Calculated properties

formula; symmetry; system; theory; remark; surface energy [J/m2]
Tl₅Br₄I(100) slab; C2/m; 6.8 Å film; r2SCAN meta-GGA; -; 0.20
KBaHgSb(110) slab; F4̄3m; 5.8 Å film; HSE06 hybrid DFT; -; 0.29
SrPdP(112̄0) slab; P6₃/mmc; 10.2 Å film; HSE03; doubtful: it includes the strain energy of another functional's geometry; 1.08
UFeAs₂(100) slab; P4/nmm; 5.9 Å film; MACE-MPA-0 (machine-learned potential); -; 1.18
MgRh₄Se₈(001) slab; F4̄3m; 5.2 Å film; rMS-RPBEl; doubtful: it includes the strain energy of another functional's geometry; 0.29
Ag₃ZnIn₃(0001) slab; P6₃/mmc; 11.1 Å film; HSE06 hybrid DFT; doubtful: it includes the strain energy of another functional's geometry; 0.69
NbSiSb; P4/nmm; (101) surface, 13.3 Å film; DFT-LDA; doubtful: it includes the strain energy of another functional's geometry; 1.90
Hf2Sb; I4/mmm; (001) surface, 4.7 Å film; HSE06 hybrid DFT; doubtful: it includes the strain energy of another functional's geometry; 2.39
Na2Li2HfO4; C2/m; (001) surface, 12.2 Å film; DFT (PBEsol); -; 0.46
KNaCdSnS₄(100) slab; I4̄; 10.5 Å film; DFT (PBEsol); -; 0.32
BeGeN2; Pna21; (100) surface, 12.9 Å film; WC; doubtful: it includes the strain energy of another functional's geometry; 2.43
Zr2BN; Cmcm; (100) surface, 8.3 Å film; DFT (PBEsol); -; 2.89
InGaP₂(112̄0) slab; P3m1; 8.0 Å film; PET-OMat-S (machine-learned potential); -; 0.52
WSb₂S(110) slab; C2/m; 9.4 Å film; DFT (PBEsol); -; 1.03
RhNi₃(100) slab; I4/mmm; 5.3 Å film; vdW-DF2; doubtful: it includes the strain energy of another functional's geometry; 1.59
HfPtNiZn; I-4m2; (100) surface, 9.9 Å film; DFT-LDA; doubtful: it includes the strain energy of another functional's geometry; 2.19
Mg₂LaAs₂(112̄0) slab; P3̄m1; 10.9 Å film; HSE06 hybrid DFT; doubtful: it includes the strain energy of another functional's geometry; 0.90
Rh₈Ni(110) slab; I4/mmm; 11.3 Å film; r2SCAN meta-GGA; -; 2.57
AcAt3; P63/m; (0001) surface, 7.4 Å film; HSE06 hybrid DFT; -; 0.24
Ga₂AlAsSe₃(010) slab; Cm; 7.7 Å film; r2SCAN meta-GGA; doubtful: the cells may differ in a second way, such as a distortion that only some of them made, so their differences needn't come from the stated change; 0.43
Sr₃SSe₂(010) slab; Immm; 9.2 Å film; WC; -; 0.46
Ta₄MnSi(101) slab; P4/mcc; 5.8 Å film; r2SCAN meta-GGA; -; 2.74
YAg₂Al(110) slab; Fm3̄m; 11.9 Å film; DFT-LDA; doubtful: it includes the strain energy of another functional's geometry; 1.48
IrCo₆Ni₅(001) slab; Immm; 10.4 Å film; DFT (PBEsol); -; 2.85